First-principles data

We ran r2SCAN on an ordered substitutional alloy with Re occupying 1/16 of the W sites in tungsten (space group Im3̄m) (neutral W15Re cell of symmetry Pm-3m, in tension along [100], other stresses relaxed) and found that its shortest W–W bond length at peak stress among bonds present in the unstrained crystal is 2.8 Å, its length of the longest original W–W bond at the stress maximum is 3.59 Å, its shortest W–Re bond length at peak stress among bonds present in the unstrained crystal is 2.79 Å and its maximum W–Re bond length at peak stress (bonds as defined in the unstrained crystal) is 3.59 Å.
We ran r2SCAN ΔSCF on r2SCAN+rVV10 geometries on a Si atom (in C4H12NO3Si; bonded to O, N and C, and to O of the surface) of the adsorbed product of the step O-SiMe2(NMe2)* + O3 → O-SiMe(NMe2)(OOOMe)* (earlier: SiMe2(NMe2)2 binds at O-H and loses NMe2 as HNMe2) on hydroxylated α-cristobalite SiO₂(101) (single silanols, 4.9 OH/nm²) (coverage 0.61 per nm²) (remark: not checked against measurements; the product may have lower forms) and found that its Si 2p3/2 core-level shift relative to Si bonded to 2 N and 2 C in gas-phase SiMe2(NMe2)2 is 1.43 eV, its initial-state part of the Si 2p3/2 shift (relative to Si bonded to 2 N and 2 C in gaseous SiMe2(NMe2)2) is 1.82 eV and its final-state (screening) part of the Si 2p3/2 shift (relative to Si bonded to 2 N and 2 C in gaseous SiMe2(NMe2)2) is -0.39 eV.